Task: estimate the PET-OMAD-S+D3(BJ) (machine-learned potential) result for InSSb₃Se₅ (space group Cm).
Answer: heat of formation -0.34 eV/atom

Task: estimate the GGA-PBEsol result for ordered CaZn₂STe₀.₅Se₁.₅ (space group C2).
Answer: heat of formation -0.97 eV/atom

Q: What does TM give for Al₂Cu₄Y (space group I4/mmm) (remark: doubtful: it includes the strain energy of another functional's geometry)?
A: The heat of formation is -0.32 eV/atom.

Task: estimate the PET-OMat-S (machine-learned potential) result for AgAu₂InNi (space group P3m1).
Answer: heat of formation -0.01 eV/atom

Q: What does GGA-PBEsol give for AgLaYAl (space group F-43m)?
A: The heat of formation is -0.29 eV/atom.

Task: estimate the r2SCAN meta-GGA result for HfRuIrAl (space group F-43m).
Answer: heat of formation -1.04 eV/atom

Task: estimate the HSE06 hybrid DFT result for La2AgCu (space group Fm-3m).
Answer: heat of formation -0.19 eV/atom

Q: What does GGA-PBEsol give for Al₂AsGaN₂ (space group P3m1)?
A: The heat of formation is -0.66 eV/atom.

Task: estimate the r2SCAN meta-GGA result for Cd₂Mg₃Te₆Zn (space group P1).
Answer: heat of formation -0.81 eV/atom

Task: estimate the HSE06+D3(BJ) result for AlBiS₆Sb₂ (space group R3m).
Answer: heat of formation -0.55 eV/atom

Task: estimate the optB88-vdW result for CrRuTaV (space group P4mm).
Answer: heat of formation -0.25 eV/atom

Q: What does r2SCAN meta-GGA give for AgLu₂Mg (space group Fm-3m)?
A: The heat of formation is -0.14 eV/atom.

Task: estimate the MS1 result for CNbW (space group P-3m1).
Answer: heat of formation -0.22 eV/atom

Task: estimate the SevenNet-l3i5 (machine-learned potential) result for SrAlF6 (space group Fm-3m).
Answer: heat of formation -3.24 eV/atom

Task: estimate the GGA-PBEsol result for AgAlScZn (space group F-43m).
Answer: heat of formation -0.36 eV/atom

Q: What does PET-MAD-S 1.6 (machine-learned potential) give for Ta2NbAsP2 (space group Amm2)?
A: The heat of formation is -0.93 eV/atom.

Q: What does GGA-PBEsol give for H₆K₂Sn (space group Fm-3m)?
A: The heat of formation is -0.02 eV/atom.

Q: What does mBEEF give for SbScY (space group P4/nmm)?
A: The heat of formation is -0.96 eV/atom.

Task: estimate the r²SCAN-L result for Al₃CdRu₂ (space group Cmmm) (remark: doubtful: it includes the strain energy of another functional's geometry).
Answer: heat of formation -0.39 eV/atom

Task: estimate the RPA@PBEsol result for Na₂Rh (space group Fm-3m) (remark: doubtful: it includes the strain energy of another functional's geometry).
Answer: heat of formation 0.76 eV/atom

Task: estimate the GGA-PBEsol result for NaBiZr2O6 (space group Imm2).
Answer: heat of formation -2.64 eV/atom

Q: What does LAK give for GaNi₂Pt (space group P4/mmm) (remark: doubtful: it includes the strain energy of another functional's geometry)?
A: The heat of formation is -0.37 eV/atom.

Q: What does r²SCAN+D3(BJ) give for ordered MgSe₀.₁₂₅S₀.₁₂₅Te₀.₇₅ (space group Pm) (remark: doubtful: it includes the strain energy of another functional's geometry)?
A: The heat of formation is -1.16 eV/atom.

Q: What does HSE06 hybrid DFT give for Cu₄V (space group C2/m) (remark: not the ground state)?
A: The heat of formation is 0.02 eV/atom.

Task: estimate the GGA-PBEsol result for BaZrRhAl (space group F-43m).
Answer: heat of formation 0.05 eV/atom

Q: What does DFT-LDA give for ordered Ge₀.₄₃₇₅Si₀.₅₆₂₅ (space group R3m) (remark: doubtful: it includes the strain energy of another functional's geometry)?
A: The heat of formation is 0.02 eV/atom.

Task: estimate the PET-OMat-S (machine-learned potential) result for RuSi₂Ti (space group Pmn2₁).
Answer: heat of formation -0.61 eV/atom

Experimentally, GaO4P (trigonal, P3121) has a formation enthalpy of -1413 kJ/mol.
Q: What does RPA@r²SCAN give for CrVO4-type GaO₄P?
A: The heat of formation is -2.28 eV/atom.

Q: What does r²SCAN+D4 give for GaInO₄Zn (space group Imma)?
A: The heat of formation is -1.90 eV/atom.

Q: What does MS1 give for Ca2AgCuAs2 (space group P-6m2)?
A: The heat of formation is -0.79 eV/atom.

Q: What does vdW-DF-cx give for AlSe₄W (space group Cmmm)?
A: The heat of formation is -0.29 eV/atom.

Q: What does AM05 give for BGaInP₃ (space group P6₃mc) (remark: doubtful: it includes the strain energy of another functional's geometry)?
A: The heat of formation is -0.01 eV/atom.